HSE06-D3(BJ)//r2SCAN+rVV10 run on α-cristobalite SiO2(101) surface with 4.9 single silanol groups/nm², reaction O-Ta(NtBu)(NEtMe)2* + H2O → O-Ta(NtBu)(NEtMe)(OH)* + HNEtMe (co-reactant's ligand exchange; following O-H* + Ta(NtBu)(NEtMe)3 → O-Ta(NtBu)(NEtMe)2* + HNEtMe; the grafted Ta is bonded to one O of the surface), 1.63 nm² supercell (remark: r2SCAN+rVV10 missed its lab check on barriers; a higher saddle may lie on the way; a lower path may exist; the reference surface relaxed to a lower form) finished: activation energy E_a measured from the adsorbed state = 0.61 eV, transition state energy E_TS referenced to the non-interacting reactants = -0.09 eV, backward activation energy from the adsorbed product complex = 0.51 eV
GGA-PBEsol run on H-terminated Si(100)-(2×1) (one H per dimer atom), band of the O-C stretch of CH3 bonded to O (mixed with the rock of CH3 bonded to O; one mode per cell) at the reacting site after the step Si-H* + Hf(MeCp)2Me(OMe) → Si-Hf(MeCp)2(OMe)* + CH4, cell area 1.2 nm² (remark: the product may have lower forms) finished: average length of the stretching bonds = 1.387 Å
r²SCAN run on beta-Si3N4 in P6_3/m, no. 176, complex of a Si vacancy and H at an interstitial site, total magnetic moment 0 μB for q = -1 and 1 μB for q = -2, metastable configuration at q = -2 (remark: one charge is never the lowest (negative U)) finished: mass-weighted displacement ΔQ between charge states -1 and -2 = 3.99 amu^½ Å, largest single-atom relaxation between charge states -1 and -2 = 0.88 Å
r²SCAN run on wurtzite ZnO in P6_3mc, no. 186, complex of Cu on the Zn site and Si on the Zn site, charge +1, C1 symmetry, local vibrational mode: the 5th highest of 6, mostly of atoms other than the defect's Si, in a phonon gap (remark: its lab check passed, but had no case like this) finished: change in harmonic wavenumber when the defect's silicon-28 atom is replaced by silicon-30 = -0.2 1/cm